compound & symmetry & method & average volume per atom [Å^3/atom] \\
\hline
Li3LuRh4 & Cmmm & r2SCAN & 14 \\
Cs4TiTe4 & P-421c & PBE & 52 \\